Formula, System, Method, Remark, Result
bare RuAl(110), "O atom (bonded to Mo) of intact adsorbed MoO2Cl2, coverage 1.00 per nm²", r2SCAN ΔSCF on r2SCAN+rVV10 geometries, "not checked against measurements; partly dissociated, with a bond stretched by over 18%; at best metastable, as a reacted form is lower", "O 1s binding energy plus the adsorbate-free surface's work function minus the 1s binding energy of O bonded to Mo in gaseous MoO2Cl2 -3.65 eV; O 1s initial-state shift vs. Mo-bound O in MoO2Cl2(g), adsorbate-free surface work function added -0.66 eV; O 1s final-state shift (screening part only) vs. Mo-bonded O in MoO2Cl2(g), after adding the adsorbate-free surface work function -2.99 eV"
reduced-density amorphous InGaZnO4 (ρ = 4.75 g cm⁻³), O atom (of those within 4 Å) whose 1s level changes most at an O vacancy (charge 0), r2SCAN ΔSCF, not checked against measurements; a learned potential made the glass; some sites aren't minima in HSE06; some sites include a lasting rearrangement of the glass, "ΔE_B(O 1s) relative to the O average in the defect-free film (mean of the 6 sites coordinated to 1 In, 1 Ga and 1 Zn) -0.32 eV"
amorphous oxide with a metal composition of In:Ga:Zn = 3:1:2, "O atom (neighbours Ga at 1.89 Å (which has 4 O), Zn at 1.95 Å (4 O), Ga at 1.95 Å (5 O); 2.87 Å from the defect) at an O vacancy (charge +2; the missing O was bonded to 1 In, 1 Ga and 2 Zn; nearest metals Zn at 2.6 Å, Zn at 2.9 Å, Ga at 3.1 Å, In at 3.1 Å and In at 3.4 Å)", r2SCAN ΔSCF, "not checked against measurements; a learned potential made the glass; includes a lasting rearrangement of the glass; without the cell's charged background, about 0.2 eV higher per unit of positive charge", core-electron binding energy shift ΔCEBE of O 1s from the O mean in the defect-free film 0.07 eV
film of HfO2 on SiO2-covered Si(001), O atom (bonded to 2 Si at 1.62 Å with an angle of 147°; 3.3 Å from the defect's centre; 2.5 Å into the amorphous SiO2 from the Si/SiO2 interface at the channel's upper face) at a Si dangling bond (backed by two Si and one O) with added OH (charge 0; 0.2 Å into the amorphous SiO2 from the Si/SiO2 interface at the channel's upper face) in a stack, HSE06 ΔSCF, atoms' shifts narrowly missed their lab check; one small model of the interface, ΔE_B(O 1s) relative to the average inside the defect-free amorphous SiO2 on the upper channel surface 0.15 eV
rutile (titania), "substitutional W impurity at the Ti site (W(Ti)), charge +2, atom: O with 1 W at 1.91 Å and 2 Ti at 2.05 to 2.06 Å, 1.9 Å from the defect", PBEsol ΔSCF on r2SCAN geometries, such values missed their lab check, "E_B(O 1s) − E_B(O 1s, perfect crystal) 0.43 eV"
orthorhombic Hf0.5Zr0.5O2(100)/amorphous SiO2 stack, O atom (bonded to 1 Si at 1.60 Å and 1 Zr at 2.06 Å with an angle of 103°; 2.6 Å from the defect's centre; 0.9 Å into the amorphous SiO2 from the interface) at interstitial H (charge -1; 1.1 Å into the orthorhombic Hf0.5Zr0.5O2 from the interface) in a stack, r2SCAN ΔSCF on HSE06 geometries, atoms' shifts narrowly missed their lab check; one small model of the interface; the alloy is an ordered stand-in, defect-induced shift in the O 1s binding energy of the same atom -0.23 eV
pristine NiAl (110) facet, "O atom (bonded to N, and to Al of the surface) of intact adsorbed NO, surface concentration Γ = 1.08 nm⁻²", RPBE ΔSCF on r2SCAN+rVV10 geometries, not checked against measurements, O 1s BE shift from O with 2 bonded H neighbors in H2O vapor (WF of the adsorbate-free surface added) -4.63 eV
α-cristobalite SiO2(101) with 4.9 single silanols per nm², "O atom (in C8H14HfNO; bonded to C and Hf; accepting an H bond from O) of the adsorbed product of the step O-Hf(C5H5)(NMe2)2* + MeOH → O-Hf(C5H5)(NMe2)(OMe)* + HNMe2 (earlier: HfCp(NMe2)3 binds at O-H and loses NMe2 as HNMe2), coverage 0.61 per nm²", HSE06 ΔSCF on r2SCAN+rVV10 geometries, not checked against measurements; the product may have lower forms, O 1s core-level shift relative to O bonded to H and C in gas-phase methanol -1.85 eV